With rev-vdW-DF2 on r2SCAN+rVV10 geometries, we obtain for the reaction Si-C + H2O → Si-OH + H-C of one molecule with one Si-C bond in carbon-bridged OSG (SiCOH) with bridging CH$_2$:O = 1:3 (model Si$_{32}$C$_{16}$O$_{48}$H$_{32}$) (one site picked for a low-lying TS, d(Si–C) = 1.86 Å, attacked Si bound to 3 O + 1 C, leaving C to 2 H + 2 Si, ∠Si–C–X = 110°, 110°, 112°) (remark: barely checked against measurements; the glass is a bond-switching model; probably about 0.2 eV too low, to judge by coupled cluster on molecules) a transition-state energy relative to the gas-phase molecule and pristine glass of 1.53 eV and a ΔE‡ relative to the molecule's lowest minimum beside the bond of 2.03 eV.
With harmonic transition-state theory on r2SCAN+rVV10//rev-vdW-DF2, we obtain for the reaction Ru(cymene)(chd)* → Ru(cymene)* + chd* on Ru(0001) precovered with 5.0 H per nm² (1.59 nm² cell, chd: 1,3-cyclohexadiene, cymene: p-cymene) (remark: the same calculation in rev-vdW-DF2 missed its lab check on clean surfaces' barriers; the search may have missed a lower arrangement of the layer; the path may rise further; only an estimate, as no saddle converged; may be too fast, as any rise to the separated fragments isn't counted) a log10 k$_{fwd}$ (s⁻¹) at 200 °C of 0.9, a log10 k$_{fwd}$ (s⁻¹) at 300 °C of 3.0 and a log10 k$_{fwd}$ (s⁻¹) at 400 °C of 4.4.
With a collision-limit estimate on ωB97M(2)//PBE0-D3(BJ), we obtain for the gas-phase reaction SeHCl → SeH + Cl (remark: not checked against measurements) a maximum possible log10 k∞ at 200 °C, k∞ in s⁻¹ of -11.8, a maximum possible log10 k∞ at 300 °C, k∞ in s⁻¹ of -7.1 and a maximum possible log10 k∞ at 400 °C, k∞ in s⁻¹ of -3.7.
Calculations on a freestanding ($\bar{1}$01)-oriented monoclinic HfO$_2$ (P21/c) thin film with a thickness of 8 cation layers (surface oxygen replaced by fluorine (2 F per O), 1 O exchanged per side per 35 Å²) with HSE06 on r2SCAN+rVV10 geometries (remark: not checked against measurements; the k-mesh can miss a band edge) yield a mean ionization potential (IP) of the top and bottom surfaces of 9.54 eV, an average electron affinity (EA) of the top and bottom surfaces of 3.71 eV and a theoretical energy gap (counting any surface states) of 5.83 eV.
Calculations on one H2 molecule in a-Al$_2$SiO$_5$ (in the ring of 5 Al, 1 Si and 6 O forming one cell's limiting constriction, whose centre lies 1.75 Å from the nearest atom of the undistorted network, shortest contact 1.90 Å for H···O) with r2SCAN+rVV10 (remark: not checked against measurements; a learned potential made the glass) yield a permeation barrier (highest point on the lowest-barrier path through the glass, relative to the free gas) of 1.31 eV and a ZPE correction to the permeation barrier of 0.15 eV.
With r2SCAN-D4/SMD//B3LYP-D4, we obtain for aqueous acid attack by H$_3$O⁺ on cluster-modeled low-k organosilicate (Si(OSiH$_3$)(OH)$_2$-CH$_3$) with hydrolytic Si-C bond rupture (3 additional explicit water molecules, 1 M etchant, dissociative pathway) (remark: this method missed its lab check; probably too high, as the hydronium must stay beside the bond) a Gibbs free energy of the reactant complex relative to the separated reactants at 25 °C of 24.2 kJ mol⁻¹, a Gibbs energy of the first transition state relative to the separated reactants (Si-C breaks and H transfer, 25 °C) of 160.3 kJ/mol, a ΔG(intermediate) vs. separated reactants (bond broken, site left vacant, 25 °C) of 144.6 kJ mol⁻¹ and a G(product complex) − G(separated reactants) at 25 °C of -53.1 kJ mol⁻¹.
Calculations on fcc Ir Σ5 (210)[001] symmetric tilt grain boundary with N segregant (solute coverage 1.21 atoms/nm²) with DFT-PBEsol (remark: the same calculation in r2SCAN missed its lab check) yield a most negative segregation energy among the sites, from the most stable site in bulk Ir (negative = attractive) of -1.41 eV.
Calculations on ZnO (wurtzite, P6_3mc) ((0001)-oriented film, +3% biaxial strain) with r2SCAN+rVV10 (remark: the same calculation in HSE06 missed its lab check) yield a theoretical energy gap of 1.23 eV.
With RPBE + defect scattering theory, we obtain for F replacing Al in Al$_3$Ti (I4/mmm) (Al on 2b sites, Al3Ti prototype (D0_22)) (remark: not checked against measurements) an average residual resistivity per at.% over crystal directions, dilute limit of 24.5 μΩ cm per at.%.
With CCSD(T)//ωB97X-D3(BJ), we obtain for the gas-phase ion-pair formation e⁻ + SiMe2(OEt) → SiMe(OEt)⁺ + CH3⁻ + e⁻ (remark: not checked against measurements) a thermochemical reaction threshold ΔE(0 K) of 9.99 eV.
Calculations on Co replacing Mg in MgAl$_2$O$_4$ spinel (Fd$\bar{3}$m) with DFT (r2SCAN) yield a QTAIM charge of the Co atom with the defect in the +2 charge state of 1.78 e, a QTAIM charge of the Co atom with the defect in the +1 charge state of 1.65 e, a QTAIM charge of the Co atom with the defect in the 0 charge state of 1.32 e and a QTAIM charge of the Co atom with the defect in the -1 charge state of 0.75 e.
Calculations on SiH$_3$SiH$_2$* → SiH$_3$* + SiH$_2$* on the Si-terminated (10$\bar{1}$1) surface of hexagonal MoSi$_2$ with harmonic transition-state theory on RPBE//rev-vdW-DF2 (remark: further bonds break past the saddle) yield a lg(k$_{rev}$/s⁻¹) at 300 °C, site-normalised, unit coverages of 7.0.
With DFT (r2SCAN), we obtain for In-doped wurtzite AlN with In on 33.3% of cation sites ((0001)-oriented film at +2% biaxial strain, single Al$_{32}$In$_{16}$N$_{48}$ special quasirandom structure) (remark: not checked against measurements) a lattice constant a of 3.312 Å and a cell parameter c of 5.168 Å.
With optB88-vdW//rev-vdW-DF2, we obtain for BBr$_2$(ads) on W(110) (remark: the same calculation in rev-vdW-DF2 missed its lab check; some starts fell apart, so it may be short-lived) a formation energy (gas-phase references: HBr, BH$_3$, H$_2$) of -3.39 eV.
With hybrid DFT (HSE06), we obtain for defect complex V_O + 2 F near the heterointerface of an amorphous SiO$_2$ film on amorphous InGaZnO$_4$ (in the amorphous InGaZnO$_4$, 2.2 Å away from interface 2) (remark: one site in one model; shallow levels aren't counted) a stable charge state q for any E$_F$ in the a-InGaZnO$_4$ gap of 0.00 e.
Calculations on tetragonal (P42/nmc) Hf0.5Zr0.5O2 with Mg on 6.25% of the cation sites and compensating vacancies on 3.12% of the O sites (clamped to the polar phase's (001) plane at 0% biaxial strain, in its own lowest orientation, one quasi-random Hf15Zr15Mg2O62 cell) with r2SCAN+rVV10 (remark: the tetragonal cell is distorted, and is tetragonal only on average) yield an average Born effective charge of Mg of 2.23 e, an average Born effective charge of Hf of 5.17 e, an average Born effective charge of Zr of 5.30 e and an average Born effective charge of O of -2.61 e.
Calculations on the reaction SiCl2(g) + H* → SiHCl2* (insertion in a surface bond) at a surface Si atom on H-saturated 4H-SiC(11$\bar{2}$0) (slab model with a 1.07 nm² lateral cell) with transition-state theory on ωB97M-V//r2SCAN+rVV10 (remark: not checked against measurements) yield a log10(rate/s⁻¹) per free site from the gas at 1 Torr, 1100 °C of -0.5, a log10(rate/s⁻¹) per free site from the gas at 1 Torr, 1350 °C of -0.1, a log10(rate/s⁻¹) per free site from the gas at 1 Torr, 1600 °C of 0.2, a log10(k/s⁻¹) from the adsorbed state at 1100 °C of 8.5, a log10(k/s⁻¹) from the adsorbed state at 1350 °C of 9.1 and a log10(k/s⁻¹) from the adsorbed state at 1600 °C of 9.5.
Calculations on the gas-phase oxidative addition MoCp(CO)(NO) + CH4 → MoH(CH3)Cp(CO)(NO) with PBE0-D3(BJ)//ωB97X-D3(BJ) (ωB97X-V for some structures) (remark: the same calculation in ωB97M-V missed its lab check on activation energies) yield an enthalpy change at 298 K from the separated reactants to the singlet activated complex of step 2 of 2 of -13.5 kJ mol⁻¹.
Calculations on an In atom (with a share of the trapped electrons; neighbours O at 2.09, 2.10, 2.19 and 2.21 Å; nearest metal Ga at 2.97 Å; 1.91 Å from the defect) at an O vacancy (charge 0; the missing O was bonded to 2 In and 1 Ga; nearest metals Ga at 1.7 Å, In at 1.9 Å, In at 2.0 Å, Ga at 3.7 Å and In at 3.7 Å) in amorphous In-Ga-O with In:Ga = 1:1 with HSE06 on r2SCAN geometries (remark: such values missed their lab check, which had only other elements; a learned potential made the glass; the structure isn't a minimum in HSE06) yield a C_Q(¹¹⁵In) of 232 MHz and an asymmetry parameter η of the electric field gradient tensor of 0.52.
Calculations on gaseous Si(SH)2 (name: bis(sulfanyl)silicon) with binary-encounter-Bethe (BEB) theory on Hartree-Fock orbitals with an ωB97M-V threshold (remark: not checked against measurements) yield a Maxwell-averaged electron ionisation rate coefficient ⟨σv⟩ at T$_e$ = 2 eV of 5.4e-16 m³/s, a Maxwell-averaged electron ionisation rate coefficient ⟨σv⟩ at T$_e$ = 3 eV of 3.8e-15 m³/s, a Maxwell-averaged electron ionisation rate coefficient ⟨σv⟩ at T$_e$ = 5 eV of 2.2e-14 m³/s and a Maxwell-averaged electron ionisation rate coefficient ⟨σv⟩ at T$_e$ = 10 eV of 9.7e-14 m³/s.
Calculations on an isolated Ti⁰–Ag⁰ atom pair (head-on impact, CM-frame energies, lowest electronic state obtained) with scalar-relativistic LDA (remark: not checked against measurements) yield a distance of closest approach at 1 eV of 1.827 Å, a distance of closest approach at 3 eV of 1.721 Å, a distance of closest approach at 10 eV of 1.525 Å, a distance of closest approach at 30 eV of 1.304 Å, a distance of closest approach at 100 eV of 1.043 Å and a distance of closest approach at 300 eV of 0.813 Å.
Calculations on the reaction O-[C3H9Si]* + InCp → O-In* + [C3H9Si]C5H5 (InCp = (cyclopentadienyl)indium) at a full inhibitor layer of (dimethylamino)trimethylsilane (bound by SiMe3(NMe2) + H* → SiC3H9* + C2H7N; 2.8 per nm²) on amorphous SiO2 with 4.1 OH per nm² (1.45 nm² cell, gas at 10 Pa) with transition-state theory on r2SCAN+rVV10 (remark: not checked against measurements; one patch of a glass that a learned potential made; the slab has a lower form; with estimated vibrations) yield a log10 of the attempt frequency for reaction from the adsorbed state in s⁻¹ at 250 °C of 13.1 and a decadic logarithm of the rate coefficient in s⁻¹ for reaction out of the adsorbed state at 250 °C of -10.3.
Calculations on LuCoC$_2$ (Amm2) (r2SCAN-relaxed structure, a < b < c) with r2SCAN+SOC + Boltzmann transport with a constant mean free path (remark: the same calculation in r2SCAN missed its lab check; a component's sign depends on the scattering that is assumed; so anisotropic that a polycrystal's value can lie far from the mean) yield an ordinary low-field Hall coefficient R$_H$ for B ∥ a at 295 K (negative for electrons) of 8.04 ×10⁻¹⁰ m³/C, a weak-field ordinary Hall coefficient at 295 K with the magnetic field along the b axis of 1.70 ×10⁻¹⁰ m³/C, an ordinary Hall coefficient R$_0$ in the low-field limit (T = 295 K, H ∥ c, negative for electrons) of -6.05 ×10⁻¹⁰ m³/C and an orientationally averaged weak-field ordinary Hall coefficient at 295 K of 1.23 ×10⁻¹⁰ m³/C.
With HSE06 ΔSCF on r2SCAN geometries, we obtain for a metal with a share of the trapped electrons at an O vacancy holding one H (charge -1; with two electrons trapped on metals) in amorphous Ga-Zn-O with Ga:Zn = 5:1 (remark: not checked against measurements; a learned potential made the glass; most sites are probably less stable than at charge +1) a 1σ width of the Ga 2p core-level shift (CLS) distribution for the 12 sites where that species is Ga of 0.18 eV.
With PBE0-D3(BJ)//ωB97X-D3(BJ), we obtain for neutral loss of NH$_3$ on electron ionization of gaseous TaF$_5$(NH$_3$) (products: TaF$_5$⁺ + NH$_3$ + 2 e⁻) (remark: not checked against measurements) a thermochemical reaction threshold ΔE(0 K) of 14.54 eV.
With HSE06 (relaxed in HSE06), we obtain for Cl_O in amorphous In-Ga oxide (In:Ga = 1:2) (E$_F$ at CBM, vs. ½Cl$_2$ and ½O$_2$, original O-site coordination: 1 Ga (1.82 Å) + 2 In (2.10, 2.21 Å)) (remark: a learned potential made the glass; not checked against measurements; one site in one model; includes a lasting rearrangement of the glass) an E$_f$ (q = -1) of 2.51 eV.
With r2SCAN+rVV10, we obtain for a surface Mo atom (bonded to 10 Mo, and to O and N of the adsorbate; 0.1 Å above the adsorbate-free surface's top heavy atom) beside reacted N2O (split into N2 (on Mo) and O (on Mo)) on Mo(110) (clean surface) (coverage = 0.89/nm2) (remark: other products may be lower) a shortest Mo–Mo bond of 2.68 Å, a largest bonded Mo–Mo distance of 3.22 Å, a Mo–O bond length to the adsorbate of 2.06 Å and a Mo–N bond length to the adsorbate of 2.10 Å.
With r2SCAN+rVV10, we obtain for the reaction SiMe3(NMe2) → SiMe3* + NMe2* (dissociative adsorption) on clean Cu$_2$O(111) (slab model with a 1.24 nm² lateral cell) (remark: this method missed its lab check on barriers; the reference surface relaxed to a lower form) an E$_a$ (relative to the adsorbed state) of 1.04 eV, a TS energy vs. separated reactants of -0.64 eV and a reverse activation energy of 0.63 eV.
Calculations on ion-pair production in the gas phase (e + Cu(CO)3 → CO⁺ + Cu(CO)2⁻ + e) with B2GP-PLYP-D3(BJ)//ωB97X-D3(BJ) (remark: not checked against measurements) yield a thermochemical reaction threshold ΔE(0 K) of 14.17 eV.
With PBE0-D3(BJ)//ωB97X-D3(BJ), we obtain for gaseous Mo(CO)(NO)⁺ (triplet, cation of: carbonyl(nitrosyl)molybdenum) (remark: the singlet is spin-contaminated, so the true gap may differ much) a triplet-to-singlet electronic energy change of 0.17 eV.
Calculations on the reaction O-SiMe3* + AlMe3 → O-AlMe2* + SiMe4 (inhibitor's displacement; following O-H* + SiMe3(NMe2) → O-SiMe3* + HNMe2; the grafted Si is bonded to one O of the surface) on hydroxylated α-Al$_2$O$_3$(0001) with 15.3 bridging OH/nm² (slab model with a 1.37 nm² lateral cell) with r2SCAN+rVV10 (remark: other bonds change too) yield a zero-point vibrational energy (ZPVE) correction to the barrier height, measured from the adsorbed state of -0.03 eV, a ZPE(TS) − ZPE(separated reactants) of 0.00 eV and a change in zero-point energy from the separated reactants to the separated products of 0.05 eV.
Calculations on an isolated Xe⁰–Tl⁰ atom pair (lowest state found, φ defined by V(r) = (Z_1Z_2e²/4πε_0r)φ(r)) with scalar-relativistic r2SCAN (remark: not checked against measurements; lacks spin-orbit coupling, which matters here) yield an interatomic screening function at 1.2 Å separation of 0.00311, an interatomic screening function at 1.3 Å separation of 0.00227, an interatomic screening function at 1.4 Å separation of 0.00167, an interatomic screening function at 1.5 Å separation of 0.00125, an interatomic screening function at 1.6 Å separation of 0.000934 and an interatomic screening function at 1.8 Å separation of 0.000532.